Calculations on CsReO4 (space group Pnma) with r2SCAN meta-GGA yield a clamped-ion permittivity ε_∞ computed with the r2SCAN functional of 2.61. Calculations on Ca2PbI6 (space group P-31m) with r2SCAN meta-GGA yield a clamped-ion permittivity ε_∞ computed with the r2SCAN functional of 4.41. With r2SCAN meta-GGA, we obtain for Si15N19 (space group C2/m) a clamped-ion permittivity ε_∞ computed with the r2SCAN functional of 4.11. With r2SCAN meta-GGA, we obtain for LiAuAl2Te4 (space group I-4) a clamped-ion permittivity ε_∞ computed with the r2SCAN functional of 7.58. Calculations on Li2Ge3ON4 (space group Cm) with r2SCAN meta-GGA yield a clamped-ion permittivity ε_∞ computed with the r2SCAN functional of 4.50. With r2SCAN meta-GGA, we obtain for Pb2BrCl3 (space group Pn-3m) a clamped-ion permittivity ε_∞ computed with the r2SCAN functional of 4.51. Calculations on Rb2Te (space group P6_3/mmc) with r2SCAN meta-GGA yield a clamped-ion permittivity ε_∞ computed with the r2SCAN functional of 3.97. With r2SCAN meta-GGA, we obtain for Na5YO4 (space group Immm) a clamped-ion permittivity ε_∞ computed with the r2SCAN functional of 3.08. Calculations on ordered K0.5Na0.5TlCl3 (space group R3) with r2SCAN meta-GGA yield a clamped-ion permittivity ε_∞ computed with the r2SCAN functional of 3.25. Calculations on CsSrPS4 (space group Pnma) with r2SCAN meta-GGA yield a clamped-ion permittivity ε_∞ computed with the r2SCAN functional of 3.83. With r2SCAN meta-GGA, we obtain for Cs2GeCl4 (space group Cmcm) a clamped-ion permittivity ε_∞ computed with the r2SCAN functional of 3.37. Calculations on tetragonal CsPb2Br5 (space group I4/mcm) with r2SCAN meta-GGA yield a clamped-ion permittivity ε_∞ computed with the r2SCAN functional of 4.44. With r2SCAN meta-GGA, we obtain for RbTl2Cr3O12 (space group C2/m) a clamped-ion permittivity ε_∞ computed with the r2SCAN functional of 3.81. With r2SCAN meta-GGA, we obtain for B2O3 (space group P4_12_12) a clamped-ion permittivity ε_∞ computed with the r2SCAN functional of 2.45. With r2SCAN meta-GGA, we obtain for β-NaAlO2 a clamped-ion permittivity ε_∞ computed with the r2SCAN functional of 2.49. With r2SCAN meta-GGA, we obtain for K5Ti3O6F5 (space group P2_1) a clamped-ion permittivity ε_∞ computed with the r2SCAN functional of 3.24.